Computed values

r2SCAN+rVV10 run on film of CaF₂(111) on hexagonal BN(0001) finished: work of separation = 0.279 J/m², shortest distance across = 2.92 Å, interface dipole = 0.312 eV
r2SCAN+rVV10 run on film of cubic BN(100) on tetragonal PbTiO₃(100) finished: work of separation = 2.99 J/m², shortest distance across = 1.37 Å, interface dipole = 0.426 eV
r2SCAN+rVV10 run on film of WC(101̄1) on Ge(110), fit 3 (remark: this method failed a lab check: work of separation) finished: work of separation = 2.92 J/m²
r2SCAN+rVV10 run on NiAl(110)/N-terminated Ta₂N(0001) (ε-Fe2N type) finished: work of separation = 2.24 J/m², work of adhesion (at most twice the metal's surface energy) = 2.24 J/m², contact angle = 83.1 degrees, spacing = 1.38 Å
r2SCAN+rVV10 run on film of LaCu₂(0001) on CoSi₂(111) finished: work of separation = 3.04 J/m², shortest distance across = 2.29 Å, contact potential = -0.889 eV
r2SCAN+rVV10 run on film of GaAs(110) on Ca₂SnO₄(101) finished: work of separation = 0.962 J/m², shortest distance across = 1.89 Å, interface dipole = 1.64 eV
r2SCAN+rVV10 run on film of KMgF₃(100) on SrS₂(112), fit 3 finished: work of separation = 0.785 J/m², shortest distance across = 2.46 Å, interface dipole = -0.677 eV
r2SCAN+rVV10 run on film of Au(100) on TiN(100) finished: work of separation = 1.59 J/m², shortest distance across = 2.79 Å, contact potential = 2.29 eV
r2SCAN+rVV10 run on film of Sc₃InN(100) on KCl(100) (remark: this method failed a lab check: work of separation) finished: work of separation = 0.697 J/m²
r2SCAN+rVV10 run on film of K(111) on Bi₂Ru₂O₇(111) finished: work of separation = 1.88 J/m², shortest distance across = 2.50 Å, contact potential = -2.44 eV
r2SCAN+rVV10 run on film of Au(110) on cubic HfO₂(110) (remark: this method failed a lab check: work of separation) finished: work of separation = 1.04 J/m²
r2SCAN+rVV10 run on film of Hf₃AlN(001) on Ga₂Se₃(010) (remark: this method failed a lab check: work of separation) finished: work of separation = 2.30 J/m²
r2SCAN+rVV10 run on film of rhombohedral Al₂O₃(011̄2) on YFeO₃(110) finished: work of separation = 2.20 J/m², shortest distance across = 1.80 Å, interface dipole = 1.65 eV
r2SCAN+rVV10 run on P4/nmm BiOBr(001) on P21/c NdS2(100) finished: work of separation = 0.640 J/m², shortest distance across = 3.13 Å, interface dipole = -0.266 eV
r2SCAN+rVV10 run on film of Mo(100) on rhombohedral Al₂O₃(011̄2) (remark: this method failed a lab check: work of separation) finished: work of separation = 1.98 J/m²
r2SCAN+rVV10 run on film of CaO(100) on Zr₃GeO₈(001) finished: work of separation = 1.37 J/m², shortest distance across = 2.34 Å, interface dipole = -2.34 eV